gaseous CoF3, name: cobalt trifluoride; ωB97X-D3(BJ); q_Hirshfeld(Co) 0.72 e; Hirshfeld (stockholder) charge of each F atom -0.24 e; Hirshfeld ρs(Co) 3.12; unpaired spin population on each fluorine from Hirshfeld analysis 0.29
I* + Si₂H₆* → HI* + SiH₃SiH₂* on Si-terminated NbSi₂(101̄2); harmonic transition-state theory on rev-vdW-DF2 (remark: this method missed its lab check on barriers; only an estimate, as no saddle converged); log10 k_fwd (s⁻¹ per site, unit coverages) at 200 °C -0.3; log10 k_fwd (s⁻¹ per site, unit coverages) at 300 °C 2.1; log10 k_fwd (s⁻¹ per site, unit coverages) at 400 °C 3.8; log10(k_rev/s⁻¹) at 300 °C, per site at unit coverages 8.7
non-crystalline In₂O₃, O atom (bonded to 4 In at 2.18 to 2.28 Å), non-defective cell, melt-quench realization 2; r²SCAN (remark: such values missed their lab check; a learned potential made the glass); C_Q(¹⁷O) 1.00 MHz; quadrupole asymmetry parameter η 0.76
cubic LuPd₂Sn [#225], r2SCAN-relaxed structure; PBEsol + Boltzmann transport with a constant mean free path (remark: not checked against measurements); orbital MR (B ⊥ I, Bλ = 100 T nm, three-axis average) 1.3 %; orbital MR (B ⊥ I, Bλ = 1000 T nm, three-axis average) 37 %; orbital Δρ∥/ρ0 averaged over three axes at Bℓ = 100 T·nm 0.98 %; orbital Δρ∥/ρ0 averaged over three axes at Bℓ = 1000 T·nm 24 %
monoclinic HfO₂ [#14], Va_{Hf}–Liᵢ center, minimum-energy configuration at every charge state; HSE06 (remark: not checked against measurements); relaxation volume (charge state -1, electron reservoir at the VBM) 1.2 Å^3; charge-state -1 relaxation volume, Fermi level pinned to the conduction band edge 1.1 Å^3; rate of change of the formation energy with equibiaxial tensile strain in (001), charge -1, Fermi level at the top of the valence band -31 meV/%; dE_f/dε (uniaxial stress ∥ [100], tensile ε > 0, q = -1, EF = E_VBM) -84 meV/%
an extra Ru atom in amorphous In2O3, mean over cells' lowest sites; r²SCAN (remark: not checked against measurements; a learned potential made the glass; charge or spin leaves the guest in some cells; an electronic state is unsure; a charge between them is left out, as it didn't stay on the guest; inside a band); (4+/0) charge transition level above the VBM 1.28 eV
N dangling bond (backed by two Si) with added F near the interface of nitrided SiO2 on Si(001), 2.0 angstroms inside the SiO₂ (amorphous) from interface 2; HSE06 (remark: one site in one model; shallow levels aren't counted; a lower structure may be missing); equilibrium charge state for any Fermi level position in the Si gap 0.00 e
heavily doped InAs (F-43m) with 1.56% substitution of In by Mg ([Mg] = 2.8×10²⁰ cm⁻³), neutral dopants in a periodic supercell, lattice constants fixed at the undoped r2SCAN+rVV10 values, without SOC; LAK on r2SCAN geometries (remark: the same calculation in HSE06 missed its lab check); computed change in the gap between the host-like VBM and CBM on doping 0.027 eV
β-Ga₂O₃:Cl (C2/m) with [Cl] = 1.6×10²¹ cm⁻³ (2.78% of the O sites), periodically repeated neutral dopants, site with 3 Ga neighbors (1 tetrahedrally coordinated), r2SCAN lattice constants of the pristine host, site symmetry m, no SOC; LAK on r2SCAN geometries (remark: not checked against measurements); electron Fermi energy (EF − Ec) with the donors replaced by host atoms and their electrons compensated by jellium 1.343 eV
cubic Fe [#229], cleavage fracture on a (110) plane decorated with Ni_Fe substitutional defects, Ni coverage 4.55 atoms nm⁻² or 1 per 4 primitive 1×1 cells, no net cell charge, cleavage through a 1.97 Å interlayer gap; GGA-PBEsol (remark: not checked against measurements); change in work of separation per Ni solute atom vs. the undoped crystal, without surface relaxation -0.55 eV; theoretical cohesive strength for rigid-block separation 37.3 GPa; relative change in maximum cleavage stress compared with the pristine crystal -7.7 %
amorphous phase of In-Ga-Zn-O with 1:3:2 cation stoichiometry, In atom (bonded to 5 O; to 6 O without the defect; 2.59 Å from the defect) at an O vacancy (charge 0; the missing O was bonded to 3 In and 1 Ga; nearest metals Ga at 1.7 Å, In at 2.2 Å, In at 2.5 Å, In at 2.6 Å and Zn at 3.1 Å); HSE06 on r2SCAN geometries (remark: such values missed their lab check, which had only other elements; a learned potential made the glass; the sign means little, as η is near 1); ¹¹⁵In C_Q -76 MHz
the reaction SiH3SiH2* → SiH3* + SiH2* on Si-terminated tetragonal MoSi2(112); harmonic transition-state theory on r2SCAN+rVV10//rev-vdW-DF2 (remark: the same calculation in rev-vdW-DF2 missed its lab check on barriers); log10 kf(200 °C) in s⁻¹ 6.2; log10 kf(300 °C) in s⁻¹ 7.3; log10 kf(400 °C) in s⁻¹ 8.1; log10(k_rev/s⁻¹) at 300 °C, per site at unit coverages 2.3